| Crystal | Space group | System | Method | Result |
|---|---|---|---|---|
| hexagonal HgScAu<sub>2</sub>Si<sub>2</sub> | P-6m2, no. 187 | under biaxial strain of +3% in the (0001) plane | r2SCAN meta-GGA | density of electronic states g(E) within roughly 0.2 eV on either side of the Fermi level 0.298 states/eV per atom; strain energy 18.04 meV atom⁻¹; average in-plane normal stress (+ tensile, − compressive) 4.919 GPa |
| HfIn3N4 | Pm-3m | +1.6% biaxial strain in the (110) plane | SCAN+rVV10 | density of electronic states g(E) within roughly 0.2 eV on either side of the Fermi level 0.262 states/eV per atom; strain energy 4.117 meV atom⁻¹; average in-plane normal stress (+ tensile, − compressive) 3.951 GPa |
| tetragonal BaMg<sub>2</sub>Ag<sub>2</sub> | I4/mmm, no. 139 | - | rSCAN | density of electronic states g(E) within roughly 0.2 eV on either side of the Fermi level 0.523 states/eV per atom |
| rhombohedral InB<sub>4</sub>N<sub>2</sub>As<sub>3</sub> | R3m, no. 160 | - | r2SCAN meta-GGA | density of electronic states g(E) within roughly 0.2 eV on either side of the Fermi level 0.125 states/eV per atom |
| orthorhombic V<sub>4</sub>WRu | Cmmm, no. 65 | under biaxial strain of -2% in the (001) plane | HSE06 hybrid DFT | density of electronic states g(E) within roughly 0.2 eV on either side of the Fermi level 0.380 states/eV per atom; strain energy 15.21 meV atom⁻¹; average in-plane normal stress (+ tensile, − compressive) -9.074 GPa |
| V2CO | I41/amd | - | HISS | density of electronic states g(E) within roughly 0.2 eV on either side of the Fermi level 0.402 states/eV per atom |
| hexagonal Zr<sub>3</sub>RhAl<sub>3</sub>Ge<sub>2</sub> | P-62m, no. 189 | - | HSE06 hybrid DFT | density of electronic states g(E) within roughly 0.2 eV on either side of the Fermi level 0.532 states/eV per atom |
| orthorhombic Ni<sub>5</sub>Al<sub>3</sub> | Cmmm, no. 65 | under biaxial strain of -1% in the (100) plane | HSE06 hybrid DFT | density of electronic states g(E) within roughly 0.2 eV on either side of the Fermi level 0.293 states/eV per atom; strain energy 1.341 meV atom⁻¹; average in-plane normal stress (+ tensile, − compressive) -2.120 GPa |